First-principles data

| Crystal | Symmetry | System | Theory | Remark | Result |
|---|---|---|---|---|---|
| MgO | Fm-3m | Li on Mg's site, in its lowest form at each charge | HSE | the supercell may bias an open shell's anisotropy; not checked against measurements | (+1/0) charge transition level above the VBM at -1.5% hydrostatic volume change 0.021 eV; (+1/0) charge transition level above the VBM at +1.5% hydrostatic volume change 0.057 eV; defect level E(+1/0) − E_v in the most stable orientation, uniaxially stressed along [110] to -1% strain 0.022 eV; defect level E(+1/0) − E_v in the most stable orientation, uniaxially stressed along [110] to +1% strain 0.015 eV |
| bare W(110) slab | - | reaction Hf(NMe2)4 → Hf(NMe2)3* + NMe2* (Hf(NMe2)4 = tetrakis(dimethylamido)hafnium) at a full inhibitor layer of butylphosphonic acid (bound by BuPO3H2 → PC4H10O3* + ½ H2; 5.4 per nm²), 1.48 nm² cell | optB88-vdW//r²SCAN+rVV10 | not checked against measurements; a structure isn't fully relaxed; a surface atom is drawn up, over an unknown barrier; from a constrained structure, not a true saddle; its electronic state is in doubt; the inhibitors move aside, over an unknown barrier | saddle-point energy relative to the isolated reactants 10.54 eV; activation barrier relative to the adsorbed state 11.52 eV; ΔE_TS = E_TS(with inhibitor) − E_TS(without inhibitor), best site on each surface 13.51 eV |
| InGaZnO₄ with an amorphous structure | - | In atom (bonded to 6 O; 3.65 Å from the defect) at an O vacancy (charge +2; the missing O was bonded to 1 In, 1 Ga and 1 Zn; nearest metals Zn at 2.3 Å, In at 2.6 Å, Ga at 2.7 Å, Zn at 3.2 Å and In at 3.4 Å) | r²SCAN | not checked against measurements; a learned potential made the glass; without the cell's charged background, about 0.2 eV higher per unit of positive charge; with the core hole its sign may differ | In 1s binding energy shift without final-state effects, relative to the In average in the defect-free film -0.35 eV; In 1s binding energy shift without final-state effects, relative to the same atom in the absence of the defect -0.10 eV |
| wurtzite GaN with Sc on 41.7% of the cation sites | - | stress-free, one quasi-random Ga28Sc20N48 cell | r²SCAN | not checked against measurements | stiffened longitudinal acoustic velocity along c 6.93 km s⁻¹ |
| C(CH₃)CH₂CH₂CHCH ring adsorbed on Pt(111) | - | - | optB88-vdW//rev-vdW-DF2 | the same calculation in rev-vdW-DF2 missed its lab check | E_f (vs. CH₄(g), H₂(g)) 3.89 eV |
| hydrogenated amorphous silicon carbonitride (SiCN:H) with 39% H (modelled as Si36N22C28H54) | - | reaction Si-CH3 + H2S → Si-SH + CH4 of one molecule with one Si-CH3 bond, at one 1.87 Å bond picked for a low product, with the attacked Si bonded to 2 N and 2 C, and the leaving C to 3 H and 1 Si at angles of 109°, 110° and 114° to the bond, in the product | r²SCAN+rVV10 | the glass is a bond-switching model | Bader effective charge of the Si being attacked 2.86 e; atoms-in-molecules (AIM) net charge of the molecule's sulfur -0.66 e |
| AlRu | Pm3̄m | surface step with line direction [11̄1] on the (110) plane, unreconstructed, one layer high, from the vicinal (6 5 -1) surface with terraces 13.4 Å wide | GGA-PBEsol | the same calculation in r2SCAN+rVV10 missed its lab check | formation energy per step-edge period 818 meV; step line energy 158.6 meV/Å |
| Ge:Bi (Fd-3m, 3.12 at.% substitutional, N_Bi = 1.4×10²¹ cm⁻³) | - | periodic array of neutral dopants, at the undoped r2SCAN lattice, no spin-orbit coupling, conduction band edge taken at L | r²SCAN | not checked against measurements | n/N_D 1 |
| Pca2_1 ZrO₂:Ge with 3.12% Ge on the cation sublattice and 3.12% uncompensated O vacancies on the O sublattice | - | stress-free, one quasi-random Zr31GeO62 cell | HSE | not checked against measurements | calculated E_gap (counting any defect levels) 2.6 eV |
| hydroxylated alpha-phase Al₂O₃ (0001) with 15.3 × 10¹⁴ bridging OH groups per cm² | - | Cl atom (bonded to In; accepting an H bond from O; one of 3 alike) of intact adsorbed InCl3, coverage 0.73 per nm² | HSE06 ΔSCF on r²SCAN+rVV10 geometries | not checked against measurements | Cl 2p3/2 core-level shift (CLS) from the line of Cl bound to In in gas-phase InCl₃ -3.51 eV |
| the aqueous cleavage of the Si-N bond of Si(NHSiH3)3-NH2 (a cluster model of silicon nitride) by water (helped by H3PO4) | - | 3 further explicit waters, etchant at 1 mol/L, an alternative to the lowest path found, associative path | PBE0-D3(BJ)/SMD//B3LYP-D4 | this method missed its lab check; ωB97M-V's Si-N barriers are far below those from measured etch rates | ΔG‡(25 °C, largest rise from reactants or any earlier minimum) 62.7 kJ/mol |
| unmodified copper (100) | - | ordered monolayer of the phosphonic acid C12H11O3P (R-PO(OH)2 → RPO3H* + ½ H2, R = biphenyl-4-yl), 4.51 molecules per nm², 2 per cell | optB88-vdW on rev-vdW-DF2 geometries | this kind of calculation missed its lab check; such changes were mostly too negative; noisy by about 0.05 eV | change in work function after coating (Δφ) -1.68 eV |
| amorphous gallium zinc oxide with an atomic Ga:Zn ratio of 5:1 | - | O atom (of a hydroxyl; neighbours Zn at 1.98 Å (which has 5 O), Ga at 2.11 Å (5 O), Ga at 2.18 Å (5 O); H at 0.969 Å; 0.97 Å from the defect) at interstitial H (charge +1; as a hydroxyl; nearest metals Ga at 2.4 Å, Zn at 2.4 Å, Ga at 2.6 Å, Ga at 3.1 Å and Ga at 3.2 Å) | r²SCAN | such values missed their lab check; a learned potential made the glass | nuclear quadrupole coupling constant C_Q of ¹⁷O -6.07 MHz; quadrupole asymmetry parameter η 0.48 |
| gas-phase addition of NH₃ to VOCl₃ to form V(NH₂)(OH)Cl₃ | - | - | CCSD(T)//ωB97X-D3(BJ) | not checked against measurements | enthalpy change from reactants to products at 298 K 103.0 kJ/mol |
| monoclinic HfO₂ | - | Ruᵢ defect, net spin 2 μB at charge +4 and 1 μB at charge +3 | r²SCAN | an unsure charge correction; the host also self-traps holes; such energies were too low in their lab check | vertical photoionization energy for hole emission from charge state +4 1.30 eV |
| SiO2 on Si(001) under 1.5% biaxial tension | - | Si dangling bond (backed by two Si and one O) (charge +1; 1.0 Å into the Si from the interface; nearest its centre are Si at 0.0 Å, O at 1.6 Å and Si at 2.3 Å) in a stack | PBEsol on HSE06 geometries | atoms' shifts narrowly missed their lab check; one small model of the interface | defect-induced initial-state O 1s binding-energy shift for one atom 3.9 Å from the defect center (higher-valued of 2 site types at that distance) 0.51 eV; defect-induced initial-state O 1s core-level shift for one atom 4.0 Å from the defect center 0.31 eV; defect-induced initial-state Si 2p core-level shift for one atom 4.1 Å from the defect center 0.34 eV |
| amorphous InGaZnO_x (In/Ga/Zn molar ratio 3/1/1) | - | O atom (bonded to 3 In and 1 Zn; 3.44 Å from the defect) at an O vacancy holding one H (charge -1; as H on metal; the missing O was bonded to 2 In and 1 Zn; nearest metals Ga at 1.1 Å, Zn at 1.8 Å, Zn at 2.0 Å, In at 3.3 Å and Zn at 3.4 Å) | LAK on r²SCAN geometries | such values missed their lab check; a learned potential made the glass; it may ionize in a larger cell; metals trap two of the electrons, and in HSE06 such forms are almost never as stable as charge +1 | nuclear quadrupole coupling constant C_Q of ¹⁷O -1.68 MHz |
| AlIn₃As₄ | P4̄3m | Ru_In defect, an ordered alloy | r²SCAN+rVV10 | the spin is unsure | number of unpaired electrons (q = +1) 0.0; number of unpaired electrons (q = 0) 1 |
| reaction Mo((CH3)3CN)2* → Mo(CH3C(CH2)(CH3)N)((CH3)3CN)* + H* on Si-terminated hexagonal MoSi2(10-11) | - | - | rev-vdW-DF2 | this method puts whole depositions too far uphill | reaction energy at infinite separation of the adsorbed species -0.34 eV |
| first transition state in the aqueous cleavage of the Si-N bond of SiCl(OH)2-NHSiH3 (a cluster model of nitride with leftover Cl) by water | - | 3 further explicit waters, in pure water, associative path; at this point: Si-O forms | B3LYP-D4/C-PCM | - | Si-N bond distance (bond to the leaving group) 1.704 angstrom; imaginary frequency magnitude 141 1/cm; forming Si–O bond distance 2.338 angstrom; ∠(forming bond, bond to LG) 80 degrees |
| reaction Ti(N(CH3)2)2(NH)Cl* → Ti(N(CH3)2)2NCl* + H* on N/Ti-terminated TiN(100) | - | - | r²SCAN+rVV10//rev-vdW-DF2 | this method puts whole depositions too far uphill | reaction energy at infinite separation of the adsorbed species 0.74 eV |
| c-Si | - | (Sn_Si + Hᵢ) complex, charge 0, spin 1/2, about C3v symmetry, nucleus: Si with 4 Si at 2.35 to 2.36 Å, 6.02 Å from the atom with the most spin, mean of 3 alike | HSE | this charge is never the stable one; sensitive to the k-mesh | spin-up minus spin-down electron count in the atom's Voronoi cell 0.012 electrons; s contribution to the site's PAW-sphere spin magnetisation 0.001 electrons; net p-electron spin within the atom's projector augmented-wave sphere 0.004 electrons |
| a free-standing (-101) film of 8 cation layers cut from monoclinic (P21/c) Hf0.5Zr0.5O2 | - | Hf and Zr in alternate planes, at +3% biaxial strain, bare | HSE06 on r²SCAN+rVV10 geometries | not checked against measurements | surface formation energy (mean of both faces, relative to the equally strained crystal) 1.3 J m⁻²; energy above the unstrained bulk P21/c phase 445.9 meV per cation; E_rel of the parent bulk at equal strain (ref. unstrained bulk m-phase, P21/c) 82.8 meV per cation; absolute vacuum-level difference between the two surfaces 0.00 eV |
| Pt in place of one Al atom 5.4 Å below the Al-terminated Al3Ti(110) surface | - | - | rev-vdW-DF2 | this method missed its lab check on pure metals | substitution energy of Pt for Al relative to bulk Pt and bulk Al -0.81 eV |
| amorphous Si₃N₄ surface with 4.3 NH₂ nm⁻² and 4.3 NH nm⁻² | - | iodoethane adsorbed, 1.16 nm² cell | transition-state theory on HSE06-D3(BJ)//r²SCAN+rVV10 | not checked against measurements; one patch of a glass that a learned potential made; the slab has a lower form | molecular desorption activation energy from the local Arrhenius slope at 250 °C 0.60 eV; log10 k_des (k_des in s⁻¹) for desorption of the intact molecule at 150 °C 9.2; log10 k_des (k_des in s⁻¹) for desorption of the intact molecule at 250 °C 10.6; log10 k_des (k_des in s⁻¹) for desorption of the intact molecule at 350 °C 11.5; log10 k_des (k_des in s⁻¹) for desorption of the intact molecule at 450 °C 12.2 |
| SiH3 adsorbed on Si-terminated NiSi2(111) precovered with 3.3 acac per nm² | - | 1.54 nm² cell, acac: acetylacetonate | r²SCAN+rVV10//rev-vdW-DF2 | the same calculation in rev-vdW-DF2 missed its lab check on clean surfaces | E_f (vs. SiH₄(g), H₂(g)) -0.50 eV |
| gaseous InMe(SMe)⁻ | - | anion of: (methanethiolato)(methyl)indium | ωB97M-V//ωB97X-D3(BJ) | - | ground-state multiplicity 1 |
| reaction RhO(Cp)* → RhO* + (Cp)* on Rh(111) | - | - | harmonic transition-state theory on RPBE//rev-vdW-DF2 | DFT didn't follow the whole path | decadic logarithm of the forward rate coefficient in s⁻¹ at 200 °C 0.7; decadic logarithm of the forward rate coefficient in s⁻¹ at 300 °C 2.7; decadic logarithm of the forward rate coefficient in s⁻¹ at 400 °C 4.2; base-10 logarithm of the per-site reverse rate constant in s⁻¹ at 300 °C and unit coverages 8.5 |
| tetragonal (P42/nmc) ZrO2 with Ti on 6.25% of the cation sites | - | clamped to the polar phase's (111) plane at -2% biaxial strain, in its own lowest orientation, one quasi-random Zr30Ti2O64 cell | r²SCAN | the same calculation in r2SCAN+rVV10 missed its lab check | film energy relative to the polar orthorhombic phase (Pca2_1) film -4.4 meV per formula unit |
| tr6-CaSi₂ | - | r2SCAN structure | HSE | - | ⟨v_F⟩ 7.03 ×10⁵ m/s |
| amorphous TiO₂ with 4.1 OH per 100 Å² of surface | - | ethanol adsorbed, 1.46 nm² cell | transition-state theory on optB88-vdW//r²SCAN+rVV10 | not checked against measurements; one patch of a glass that a learned potential made | molecular desorption activation energy from the local Arrhenius slope at 250 °C 1.05 eV; log10 k_des (k_des in s⁻¹) for desorption of the intact molecule at 150 °C 5.1; log10 k_des (k_des in s⁻¹) for desorption of the intact molecule at 250 °C 7.5; log10 k_des (k_des in s⁻¹) for desorption of the intact molecule at 350 °C 9.2; log10 k_des (k_des in s⁻¹) for desorption of the intact molecule at 450 °C 10.3 |
| F⁻ + InFBr⁺ ion-pair channel of gas-phase InF₂Br under electron impact | - | - | CCSD(T)//ωB97X-D3(BJ) | not checked against measurements | thermodynamic threshold energy at 0 K 9.47 eV |